- wurtzite GaN (P6₃mc, #186), arsenic atom occupying a nitrogen lattice site neighboring an oxygen atom occupying a nitrogen lattice site, q = +1: r²SCAN Bader charge of Ga (one atom 1.4 Å from the defect's centre) 1.44 e, Bader charge of Ga (one atom 2.4 Å from the defect's centre) 1.42 e, Bader charge of Ga (mean over 2 atoms 2.5 Å from the defect's centre) 1.65 e, Bader charge of Ga (mean over 2 atoms 3.4 Å from the defect's centre, the lower in value of 2 sorts there) 1.42 e, Bader charge of Ga (one atom 3.4 Å from the defect's centre, the higher in value of 2 sorts there) 1.65 e, Bader charge of N (mean over 2 atoms 3.5 Å from the defect's centre) -1.61 e
- InGaZnO₄ (amorphous, 6.9 surface OH per nm²), Ga atom (bonded to 3 C, and to O of the surface) of intact adsorbed GaEt3, θ = 0.86 nm⁻²: r2SCAN on r2SCAN+rVV10 geometries (remark: one small patch, and a learned potential made the glass; the surface is metastable, as it has a lower form) Bader charge of Ga (ground state) 1.32 e, Bader charge of Ga (with the core hole, counting its charge) 1.58 e, adsorbate's gain of Bader electrons with the core hole (which overstates the charge transfer) 0.13
- monoclinic Ga₂O₃, carbon atom occupying an oxygen lattice site neighboring a gallium interstitial, +1 charge state, on the gallium site coordinated by 4 O at 1.84 to 1.87 Å and the oxygen site coordinated by 3 Ga at 1.84 to 1.94 Å: r²SCAN Bader charge of Ga (one atom 1.3 Å from the defect's centre) 1.63 e, Bader charge of Ga (one atom 1.4 Å from the defect's centre) 1.54 e, Bader charge of O (mean over 3 atoms 2.4 Å from the defect's centre) -1.30 e, Bader charge of Ga (mean over 2 atoms 2.7 Å from the defect's centre) 1.85 e, Bader charge of O (mean over 2 atoms 3.1 Å from the defect's centre) -1.31 e, Bader charge of O (one atom 3.2 Å from the defect's centre) -1.31 e
- ZB GaAs, arsenic vacancy neighboring a gallium vacancy, charge -2, atom: Ga with 4 As at 2.41 to 2.48 Å, 3.9 Å from the defect: r²SCAN Bader charge of Ga (ground state) 0.63 e, change in the Bader charge of Ga (from the perfect crystal) -0.04 e